Simulation summary

[HSE06 ΔSCF on r2SCAN+rVV10 geometries] Si(100)-(2×1) with every dimer capped by one OH and one H, the OH groups aligned on one side of the row, surface Si atom (bonded to H and 2 Si, and to Sn of the adsorbate; 1.6 Å below the adsorbate-free surface's top heavy atom) beside reacted SnCl4 (split into Cl3Sn (on Si) and Cl (on Si)), coverage 0.85 per nm² (remark: its lab check passed, but had no case like this; the surface is metastable, as it has a lower form; other products may be lower): Si 2p3/2 core ionization energy (relative to the vacuum level of the surface with no adsorbate, calibrated using one experimental peak) = 104.31 eV, Si 2p3/2 relative binding energy (substrate line set to zero) = 0.63 eV
[PBEsol ΔSCF on r2SCAN+rVV10 geometries] amorphous SiO₂ surface at a coverage of 4.1 F atoms per nm², surface Si atom (bonded to 4 O, and to N of the adsorbate; 3.1 Å below the adsorbate-free surface's top heavy atom) beside intact adsorbed BuNH2, coverage 0.69 per nm² (remark: its lab check passed, but had no case like this; one small patch, and a learned potential made the glass; the surface is metastable, as it has a lower form): Si 2p3/2 core ionization energy (relative to the vacuum level of the surface with no adsorbate, calibrated using one experimental peak) = 109.03 eV, Si 2p3/2 relative binding energy (substrate line set to zero) = -0.22 eV
[r2SCAN ΔSCF on r2SCAN+rVV10 geometries] clean β-Si₃N₄(0001) slab, surface Si atom (bonded to 3 N, and to C of the adsorbate; 0.2 Å below the adsorbate-free surface's top heavy atom) beside intact adsorbed HfCp(NMe2)3, coverage 0.67 per nm² (remark: its lab check passed, but had no case like this; the surface is metastable, as it has a lower form; partly dissociated, with a bond stretched by over 18%; at best metastable, as a reacted form is lower): Si 2p3/2 core ionization energy (relative to the vacuum level of the surface with no adsorbate, calibrated using one experimental peak) = 106.71 eV, Si 2p3/2 relative binding energy (substrate line set to zero) = -0.10 eV, ΔBE_initial(Si 2p3/2) vs. substrate peak = 0.07 eV, final-state component of the Si 2p3/2 CLS (referenced to the substrate line) = -0.17 eV